{"compound": "RuAs", "space_group": "Pnma", "system": "(001) surface, 9.5 Å film", "method": "DFT (r2SCAN)", "mean density of states in a window of roughly ±0.2 eV centred on EF [states/eV per atom]": 0.662}
{"compound": "TaNb4N5", "space_group": "P-6m2", "system": "C substituting for N (site 3 of 3), 5% C", "method": "DFT (PBEsol)", "mean density of states in a window of roughly ±0.4 eV centred on EF [states/eV per atom]": 0.214}
{"compound": "Co", "space_group": "Fm-3m", "system": "(111) surface, 15.9 Å film", "method": "DFT (PBE)", "remark": "doubtful", "mean density of states in a window of roughly ±0.2 eV centred on EF [states/eV per atom]": 2.465}
{"compound": "Heusler MnNi2Sb", "system": "(110) surface, 4.2 Å film", "method": "DFT (LDA)", "magnetic moment per atom [Bohr magnetons per atom]": 1.2}
{"compound": "monoclinic SrLa2P2Cl2", "space_group": "Cc", "system": "neutral Vac_La (site 2 of 2), 28-atom cell", "method": "hybrid DFT (HSE06)", "theoretical largest energy gap near the Fermi level [eV]": 1.069, "theoretical HOMO-LUMO gap [eV]": 0.389, "total spin magnetic moment of the cell [Bohr magnetons]": 1, "maximum local spin moment [Bohr magnetons]": 0.108}
{"compound": "tetragonal ThBi2", "space_group": "P4/nmm", "system": "(100) surface, 9.0 Å film", "method": "DFT (PBEsol)", "E_surf [J m⁻²]": 1.0}
{"compound": "orthorhombic Ag5AuInSn", "space_group": "I212121", "method": "DFT (PBEsol)", "average volume per atom [Å^3/atom]": 18}
{"compound": "LiCrSSe", "space_group": "R3m", "system": "neutral Li interstitial, 28-atom cell", "method": "DFT (r2SCAN)", "total spin magnetic moment of the cell [Bohr magnetons]": 22, "maximum local spin moment [Bohr magnetons]": 3.206}
{"compound": "trigonal Al5GaP3As3", "space_group": "P31m", "method": "DFT (PBE)", "average electron effective mass [mₑ]": 0.35}
{"compound": "TlI", "system": "slab model of the (110) surface, about 15 Å thick, with In for the outermost Tl", "method": "HSE06@PBE", "theoretical min. direct gap [eV]": 1.846}
{"compound": "sinoite (Si2N2O)", "system": "(010) surface, 11.0 Å film", "method": "SevenNet-l3i5 (machine-learned potential)", "E_surf [J m⁻²]": 2.1}
{"compound": "orthorhombic Ge2N2O", "space_group": "Cmc21", "method": "DFT (LDA)", "ω_max(Γ) of the simulation cell [cm-1]": 906.3}
{"compound": "B3 AlSb", "method": "HSE06@PBE", "theoretical electronic band gap [eV]": 1.7, "lab value": "band gap 1.6 eV (zincblende, 0 K)"}
{"compound": "trigonal CoAg3Al6", "space_group": "P3m1", "system": "Ge_Al (next to 1 Co), 1 in 18", "method": "DFT (PBE)", "mean density of states in a window of roughly ±0.4 eV centred on EF [states/eV per atom]": 0.289}
{"compound": "InGaSSe", "space_group": "R3m", "system": "sheet, 1 layer", "method": "PBE+D3", "theoretical electronic band gap [eV]": 1.4}
{"compound": "diamond-cubic Ge", "space_group": "Fd-3m", "system": "(311) surface, 8.7 Å film, hydrogen-capped", "method": "PET-OMat-S (machine-learned potential)", "excess energy per unit surface area vs. the bulk and free H2 molecules [J m⁻²]": 0.390}
{"compound": "orthorhombic Ga2AlSbAs2", "space_group": "Imm2", "system": "(010) surface, 8.3 Å film", "method": "DFT (PBEsol)", "E_surf [J m⁻²]": 0.6}
{"compound": "monoclinic Sc3InGa2N6", "space_group": "P2/m", "method": "DFT (PBEsol)", "theoretical density [g cm⁻³]": 6.014, "average distance from each atom to its closest neighbor [angstrom]": 2.189, "unit-cell edge length a [angstrom]": 5.380, "lattice parameter b [angstrom]": 3.151, "unit-cell edge length c [angstrom]": 7.707, "β angle of the conventional unit cell [degrees]": 90.77}
{"compound": "tetragonal CoPtAl2", "space_group": "P4/mmm", "system": "Ag_Pt, 1 in 8", "method": "DFT (r2SCAN)", "mean density of states in a window of roughly ±0.4 eV centred on EF [states/eV per atom]": 0.268, "spin polarization around the Fermi energy [%]": 18.34, "total spin magnetic moment of the cell [Bohr magnetons]": 7.189, "maximum local spin moment [Bohr magnetons]": 1.087}
{"compound": "wulfenite (PbMoO4)", "method": "HSE06@PBE", "theoretical electronic band gap [eV]": 4.2}
{"compound": "monoclinic Zn3Al2N4", "space_group": "C2/c", "method": "DFT (r2SCAN)", "theoretical density [g cm⁻³]": 4.088, "average distance from each atom to its closest neighbor [angstrom]": 1.867, "unit-cell edge length a [angstrom]": 14.06, "lattice parameter b [angstrom]": 6.417, "unit-cell edge length c [angstrom]": 5.606, "β angle of the conventional unit cell [degrees]": 100.5}
{"compound": "In2Ga3As5", "space_group": "Cm", "system": "neutral Cu interstitial, 30-atom cell, from the pure elements", "method": "revPBE", "remark": "doubtful: it includes the strain energy of another functional's geometry", "E_f [eV]": 1.3}
{"compound": "monoclinic In4AlGaP4As2", "space_group": "P2", "system": "Si_As, 1 in 4", "method": "DFT (PBEsol)", "substitution energy [eV]": 1.4}
{"compound": "tetragonal Mg2AsH", "space_group": "P4/mmm", "system": "neutral H_i, 32-atom cell", "method": "DFT (PBEsol)", "remark": "doubtful", "mean density of states in a window of roughly ±0.4 eV centred on EF [states/eV per atom]": 0.131}